{"compound": "amorphous InGaZnO4 of low density (5.24 g/cm³)", "system": "H atom (neighbours Ga at 1.55 Å (which has 3 O); nearest O at 2.72 and 2.72 Å) at an O vacancy holding one H (charge -1; as H on metal; the missing O was bonded to 2 Ga and 1 Zn; nearest metals Ga at 2.0 Å, Ga at 2.2 Å, In at 2.6 Å, Zn at 2.6 Å and Ga at 3.3 Å)", "method": "DFT (r2SCAN)", "remark": "such values missed their lab check, which had only other elements; a learned potential made the glass; it may ionize in a larger cell; metals trap two of the electrons, and in HSE06 such forms are almost never as stable as charge +1", "²H quadrupole coupling C_Q (eQV_zz/h) [MHz]": 0.080, "asymmetry parameter η of the electric field gradient tensor": 0.03}
{"compound": "hexagonal Laves phase ReBe2", "system": "(10-10) top surface, current in that plane and perpendicular to [-12-10], single crystal with fully diffuse surfaces", "method": "r2SCAN + a Boltzmann size-effect model", "remark": "not checked against measurements; its bulk resistivity comes from a calculation that missed its lab check", "resistivity of a 5 nm wide square wire at 295 K [micro-ohm cm]": 22.9, "resistivity of a 10 nm wide square wire at 295 K [micro-ohm cm]": 17.2, "resistivity of a 20 nm wide square wire at 295 K [micro-ohm cm]": 14.2}
{"compound": "net deposition reaction MoI4 (g) + 4⁄3 NH3 (g) -> Mo (s) + 2⁄3 N2 (g) + 4 HI (g)", "method": "ωB97M-V with measured sublimation enthalpies", "remark": "this method missed its lab check", "298 K reaction enthalpy [eV]": 0.41}
{"compound": "activated complex in the gas-phase protolytic reaction between MoOCl4 and N2H4 that yields MoO(NH2NH)Cl3 and HCl", "system": "singlet path", "method": "ωB97X-D3(BJ)", "bond-breaking Mo···Cl distance [angstrom]": 2.81, "Mayer bond order of the scissile molybdenum–chlorine bond": 0.42, "bond-breaking H···N distance [angstrom]": 1.34, "Mayer bond order of the scissile hydrogen–nitrogen bond": 0.31, "bond-forming Mo···N distance [angstrom]": 2.09, "Mayer bond index for the forming Mo-N bond": 1.36}